First-principles data

PBEsol predicts that lead at the scandium position (PbSc) in a sheet of ScSbTe₃ (1-in-4 replacement) has an energy of substitution of 2.71 eV.
r2SCAN gives neutral hydrogen in an interstitial position (Hᵢ) in TiSi₃O₈ [C2/m, monoclinic] (supercell of 36 atoms) a cell spin magnetic moment of 1 Bohr magnetons and a highest spin magnetic moment among all atomic sites of 0.380 Bohr magnetons.
r2SCAN predicts that Ta₂VB₆ [R3̄m, rhombohedral] has a V/N of 8.7 Å³/atom.
MACE-MPA-0 (machine-learned potential) predicts that TaNbN₂ [P3̄m1, trigonal] has a bulk modulus B of 394 GPa.
MACE-MPA-0 (machine-learned potential) predicts that chlorine at the bromine position (ClBr) (site 2 of 2) in antimony(III) bromide [C2/m, monoclinic] (1-in-24 replacement) (remark: doubtful: it includes the strain energy of another functional's geometry) has an energy of substitution of -0.22 eV.
PBE0@PBE predicts that a neutral germanium-on-silicon antisite defect (GeSi) (site 2 of 3) in Ge₇Si₃ [R3m, rhombohedral] (supercell of 30 atoms) has a calculated widest gap in the density of states around EF of 1.556 eV and a calculated energy separation between the highest filled and lowest empty states of 1.556 eV.
PBE predicts that the (110) surface of Na2Te [Fm-3m] (15.5 Å film) has a CBM depth below vacuum of 2.66 eV.
PBE gives the neutral bromine self-interstitial (Brᵢ) in cesium aluminum bromide [Pnma, orthorhombic] (24-atom host supercell, chemical potentials taken from the elemental phases) a defect formation energy of 0.72 eV.
HSE06 predicts that bromine at the sulfur position (BrS) (site 2 of 5) in HgMg₄S₅ [Cm, monoclinic] (1-in-15 replacement) has a calculated widest gap in the density of states around EF of 2.318 eV and a calculated energy separation between the highest filled and lowest empty states of 0.000 eV.
LAK predicts that iron at the molybdenum position (FeMo) in TaWMo₂ [Fm3̄m, cubic] (1-in-16 replacement) has an electronic density of states near the Fermi level (within about 0.4 eV) of 0.445 states/eV per atom.
PBEsol predicts that a sheet of Cr2O2BrCl has an ionization energy of 5.31 eV.
HSE06 gives the (010) surface of AgBiS [Pnma] (4.4 Å film) a calculated electronic band gap of 0.86 eV.
HSE06@PBE gives ferroelectric lithium metaniobate(112̄0) [R3c, rhombohedral] (7.7 Å slab) a CBM depth below vacuum of 3.57 eV. Measurements on LiNbO3 (R3c) find an electron affinity of 1.5 eV.
PBEsol gives a nanosheet of Sn₂SeSO₈ a mean nearest-neighbor separation of 1.674 Å, a vertical height h between the lowest and highest atoms of 5.103 Å, a lattice parameter along the a axis of 5.527 Å, a unit-cell edge length b of 7.751 Å, an average bond length from S to its 4 closest atoms of 1.495 Å and an average bond length from Se to its 4 closest atoms of 1.673 Å.
PBEsol gives β-cobalt metal(111) (10.0 Å slab) a work function of 5.20 eV. When Co (fcc, Fm-3m) is measured, the work function is 5 eV.
PBEsol gives Al₂CS [R3m, rhombohedral] an electronic density of states near the Fermi level (within about 0.2 eV) of 0.144 states/eV per atom.